Computed values

Hf₄MgN₅ (I4/m), +1.5% axial strain in the [001] direction by r²SCAN (remark: doubtful) -> ΔE vs. the undeformed cell 3.958 meV/atom
Ru₈Mn₄SbAs₃ (Pm-3m), -2.25% axial strain along [001] at fixed cross-section by PET-OMat-S (machine-learned potential) -> ΔE vs. the undeformed cell 6.490 meV/atom, uniaxial stress σ (positive in tension) -6.649 GPa
Au₂InSb (P4/mmm), +1% axial strain in the [100] direction by DFT-LDA (remark: doubtful: the k-mesh, or the interpolation on it, may be too coarse) -> ΔE vs. the undeformed cell 0.100 meV/atom, uniaxial stress σ (positive in tension) -0.129 GPa
Li2MgBr4 (Cmmm), +0.8% uniaxial strain along [010] by GGA-PBEsol -> ΔE vs. the undeformed cell 0.122 meV/atom, uniaxial stress σ (positive in tension) 0.249 GPa
Ba2Ru2AsPF2 (Imma), +1.5% shear strain between [100] and [001] by GGA-PBEsol -> ΔE vs. the undeformed cell 0.507 meV/atom, shear stress component 0.575 GPa
monoclinic benzene (C₆H₆), +1.5% biaxial strain parallel to (001) by r²SCAN+D3(BJ)-ATM -> ΔE vs. the undeformed cell 0.160 meV/atom, mean in-plane stress σ_∥ (positive = tensile) 0.165 GPa
VNiO₄ (Imma), -2.4% biaxial strain parallel to (001) by GGA-PBEsol (remark: doubtful) -> ΔE vs. the undeformed cell 19.29 meV/atom, mean in-plane stress σ_∥ (positive = tensile) -14.30 GPa
GeSiO₄ (P-42₁m), +1.6% biaxial strain parallel to (001) by rigid-ion Morse (force field) -> ΔE vs. the undeformed cell 6.060 meV/atom, mean in-plane stress σ_∥ (positive = tensile) 6.554 GPa
GaIn₅As₂Sb₄ (Pm), -0.5% axial strain in the [010] direction by GGA-PBEsol -> ΔE vs. the undeformed cell 0.207 meV/atom, uniaxial stress σ (positive in tension) -0.378 GPa
Ge2Bi2Se5, sheet, +0.5% biaxial strain in its plane by MACE-MPA-0 (machine-learned potential) -> ΔE vs. the undeformed cell 0.308 meV/atom, average in-plane stress (tensile positive) 0.607 N/m
Ga₈TeSe₄S₃ (P3m1), -2.4% biaxial strain in (0001), no Poisson relaxation by r²SCAN+D3(BJ) -> ΔE vs. the undeformed cell 12.77 meV/atom, mean in-plane stress σ_∥ (positive = tensile) -3.572 GPa
Ni₆SiGe (P4/mmm), +2% axial strain along [100] at fixed cross-section by PET-OMat-S (machine-learned potential) -> ΔE vs. the undeformed cell 3.987 meV/atom, uniaxial stress σ (positive in tension) 5.633 GPa
GaNb₃N (Cmcm), +0.8% biaxial strain parallel to (001) by MACE-MPA-0 (machine-learned potential) -> ΔE vs. the undeformed cell 1.734 meV/atom, mean in-plane stress σ_∥ (positive = tensile) 2.331 GPa
lithium niobate-type TiMgO₃, -1% biaxial strain parallel to (0001) by PET-MAD-S 1.6 (machine-learned potential) -> ΔE vs. the undeformed cell 2.377 meV/atom, mean in-plane stress σ_∥ (positive = tensile) -3.834 GPa
GeBiSbTe4 (Cm), -3.6% biaxial strain in the (100) plane by rev-vdW-DF2 -> ΔE vs. the undeformed cell 20.45 meV/atom, mean in-plane stress σ_∥ (positive = tensile) -2.739 GPa
Ag₂Au₂Ti₇Zr (I4mm), +0.75% biaxial strain parallel to (001) by SevenNet-l3i5 (machine-learned potential) -> ΔE vs. the undeformed cell 0.255 meV/atom, mean in-plane stress σ_∥ (positive = tensile) 0.300 GPa
AgC₂N₃ (Pnma), +2.4% biaxial strain in (100), no Poisson relaxation by GGA-PBEsol -> ΔE vs. the undeformed cell 0.229 meV/atom, mean in-plane stress σ_∥ (positive = tensile) 0.343 GPa
Ta2Co (I4/mcm), +1.5% uniaxial strain along [110] by r²SCAN -> ΔE vs. the undeformed cell 1.920 meV/atom, uniaxial stress σ (positive in tension) 2.593 GPa
AgCo₄WNb₂ (Pmmm), +3% axial strain in the [100] direction by PET-OMat-S (machine-learned potential) -> ΔE vs. the undeformed cell 4.065 meV/atom, uniaxial stress σ (positive in tension) 3.128 GPa
Ru₂Y₂O₇ pyrochlore, -3% biaxial strain in (001), no Poisson relaxation by MACE-MPA-0 (machine-learned potential) -> ΔE vs. the undeformed cell 29.16 meV/atom, mean in-plane stress σ_∥ (positive = tensile) -13.65 GPa
rock-salt NbC, -1.6% biaxial strain parallel to (110) by MACE-MPA-0 (machine-learned potential) -> ΔE vs. the undeformed cell 11.40 meV/atom, mean in-plane stress σ_∥ (positive = tensile) -10.21 GPa
AgRu₅MoW (Amm2), +0.8% biaxial strain parallel to (001) by r²SCAN -> ΔE vs. the undeformed cell 2.774 meV/atom, mean in-plane stress σ_∥ (positive = tensile) 4.133 GPa
C₄F₆ (R-3m), +3% biaxial strain in (0001), no Poisson relaxation by r²SCAN+D3(BJ) -> ΔE vs. the undeformed cell 1.063 meV/atom, mean in-plane stress σ_∥ (positive = tensile) 0.380 GPa
monoclinic Ga₂Se₃, +0.5% axial strain in the [010] direction by r²SCAN -> ΔE vs. the undeformed cell 0.066 meV/atom, uniaxial stress σ (positive in tension) 0.243 GPa
Al₅Ni₂RhCo₂ (Amm2), +1% biaxial strain parallel to (010) by GGA-PBEsol -> ΔE vs. the undeformed cell 2.822 meV/atom, mean in-plane stress σ_∥ (positive = tensile) 3.659 GPa
C₈H₈N₁₈O₈ (P-1), -1% biaxial strain parallel to (001) by SevenNet-0+D3(BJ) (machine-learned potential) (remark: doubtful: it relaxed to a cell whose proportions differ from the given one's by over 8%) -> ΔE vs. the undeformed cell 0.060 meV/atom, mean in-plane stress σ_∥ (positive = tensile) -0.104 GPa
VTe (Cmcm), +2.4% axial strain along [100] at fixed cross-section by SevenNet-0 (machine-learned potential) (remark: doubtful: it relaxed to a cell whose proportions differ from the given one's by over 8%) -> ΔE vs. the undeformed cell 4.103 meV/atom, uniaxial stress σ (positive in tension) 2.494 GPa
ZnCdBeSe₃ (Imm2), -1.2% axial strain in the [010] direction by mBEEF -> ΔE vs. the undeformed cell 1.036 meV/atom, uniaxial stress σ (positive in tension) -1.212 GPa
GaIn₃As₂Sb₂ (Pmm2), +3% biaxial strain in (001), no Poisson relaxation by PET-OMat-S (machine-learned potential) -> ΔE vs. the undeformed cell 15.86 meV/atom, mean in-plane stress σ_∥ (positive = tensile) 2.518 GPa
NiTi₃S₆ (R-3), +1.6% biaxial strain parallel to (0001) by PET-MAD-S 1.6 (machine-learned potential) -> ΔE vs. the undeformed cell 4.681 meV/atom, mean in-plane stress σ_∥ (positive = tensile) 2.696 GPa
Zr2PtS6 (P-31m), +1% biaxial strain in the (0001) plane by PET-MAD-S 1.6+D3(BJ) (machine-learned potential) -> ΔE vs. the undeformed cell 1.759 meV/atom, mean in-plane stress σ_∥ (positive = tensile) 1.270 GPa
chalcopyrite SnZnAs₂ (I-42d), +1.5% biaxial strain parallel to (001) by PET-OMat-S (machine-learned potential) -> ΔE vs. the undeformed cell 2.596 meV/atom, mean in-plane stress σ_∥ (positive = tensile) 1.035 GPa